DFT results

With EAM (force field), we obtain for an AlNi(10-10) slab (R-3m, no. 166) (8.7 Å thick) a surface energy of 1.69 J/m².

Calculations on I_Se in LaNaOSe (R3m, no. 160) (1 out of 13) with r2SCAN (remark: doubtful: it includes the strain energy of another functional's geometry) yield a substitution energy of 1.76 eV.

Calculations on an InAgTe2(11-20) slab (R-3m, no. 166) (4.2 Å thick) with PBEsol yield an electron affinity of 3.63 eV.

Calculations on an InScCdO4(11-20) slab (R3m, no. 160) (5.2 Å thick) with HSE06+D3(BJ) yield an electron affinity of 3.58 eV.

Calculations on an epsilon-TaN(10-10) slab (P-62m, no. 189) (12.0 Å thick) with PBEsol yield a surface energy of 3.00 J/m².

Calculations on a thin (0001)-oriented layer of VSi2 (≈8 Å thick, V → Ta substitution at the outermost V sites) with PBE (remark: doubtful) yield a mean distance to the nearest neighbour of 2.520 Å, a height between the outermost atoms of 6.551 Å and a distance from a replaced site to the nearest atom of the rest of the film of 2.544 Å.

Calculations on KCsS (F-43m, no. 216) with PBE+D3(BJ) (remark: doubtful: it includes the strain energy of another functional's geometry) yield a formation energy of -1.12 eV per atom.

With HSE06@PBE, we obtain for a Ga5AlAs6(010) slab (Cm, no. 8) (18.3 Å thick) an ionization energy of 5.32 eV.

With PBE, we obtain for NiTiY2O6 (P2_1/c, no. 14) a largest spin moment on one atom of 1.527 μB and an energy of mixing from YTiO3 and YNiO3 in the Pnma structure of -163.3 meV/atom.

With HSEsol, we obtain for NiMgF4 (Cmmm, no. 65) a calculated gap between filled and empty levels of 5.851 eV and a largest spin moment on one atom of 1.798 μB.

Experiment gives SiO2 (phase not stated) an electron affinity of 0.9 eV. With PBEsol, we obtain for the (100) surface of stishovite (SiO2) (P42/mnm) (8.4 Å film) an electron affinity of 4.09 eV.

With r2SCAN, we obtain for a nanosheet of 6R-TaSe2 (layer count 3) a density of states within about 0.2 eV of the Fermi level of 0.576 states/eV per atom.